DFT results

MgTlO6I [P312], at 16 GPa by MACE-MPA-0 (machine-learned potential) → average volume per atom 11.4 Å3/atom
BiTaO4 [I4_1/a] by MACE-MPA-0+D3(BJ) (machine-learned potential) (remark: without LO-TO splitting) → highest optical phonon frequency at Γ 769 cm⁻¹
CaLaPTe [R3m] by PET-OMAD-S (machine-learned potential) → GH 28.62 GPa, modulus of elasticity (Hill average) 73.53 GPa, elastic tensor component C11 97.84 GPa, elastic tensor component C12 34.82 GPa, elastic tensor component C13 43.07 GPa, elastic tensor component C33 76.44 GPa
MgZnTe2 [P-4m2] by DFT-HSE06 → calculated direct band gap 2.492 eV